We ran AM05 on InAlNSb (space group R3m, No. 160) (remark: doubtful) and found that its mean Fermi velocity ⟨vF⟩ is 4.208 10⁵ m/s.

When MnSnSe3 (space group R3, No. 146) (uniaxial [0001] strain of +2%) is calculated with WC, the average DOS within approximately ±0.2 eV of the Fermi level is 0.414 states/eV per atom, the spin polarization ratio near the Fermi energy is 13.54 % and the largest single-site spin moment (m_max) is 4.121 Bohr magnetons.

We ran MACE-MPA-0 (machine-learned potential) on Sn6SSe3Te2 (space group Cm) (on the lattice of Ge6SSe3Te2) and found that its bulk modulus is 84 GPa.

We ran MACE-MPA-0 (machine-learned potential) on a two-dimensional structure of In3Ga3S2Se4 and found that its E_f is -0.56 eV atom⁻¹.

When Cd3Mn2Te5 (space group R-3m, No. 166) (ferromagnetically ordered) is calculated with PBEsol, the volume is 25.3 Å³/atom.

When gamma-Ni2SiO4 (under biaxial strain of +1.2% in the (111) plane) is calculated with rigid-ion Morse (force field), the E_strained − E_unstrained is 3.275 meV/atom and the mean in-plane normal stress in the tension-positive convention is 4.523 GPa.

When Ba3Au2 (space group R-3, No. 148) (under 3 GPa) is calculated with LDA, the average DOS within approximately ±0.4 eV of the Fermi level is 0.816 states/eV per atom.

Experiment gives CoAl (Pm-3m) at ambient pressure a band gap of 0 eV (metallic, no gap). When B2 CoAl (space group Pm-3m) (at 10 GPa) is calculated with PBEsol, the calculated VBM–CBM gap is 0.00 eV.

When NiWO4 (space group P2/c, No. 13) (uniaxial [001] strain of +1.5%) is calculated with PBEsol, the magnetic moment per atom is 0.33 μB per atom.

When ordered Ta0.5Nb0.5Ru (space group P4/mmm, No. 123) is calculated with r2SCAN, the average DOS within approximately ±0.2 eV of the Fermi level is 1.018 states/eV per atom and the mean Fermi velocity ⟨vF⟩ is 4.849 10⁵ m/s.

When LuSc3Ga2Al2O12 (space group R3, No. 146) (uniaxial [0001] strain of +1.2%) is calculated with revTPSS (remark: doubtful: it includes the strain energy of another functional's geometry), the E_strained − E_unstrained is 3.082 meV/atom.

When Ag5LiF6 (space group P-3m1) (on the lattice of Na5LiF6) is calculated with PBEsol (remark: doubtful), the average DOS within approximately ±0.4 eV of the Fermi level is 0.137 states/eV per atom.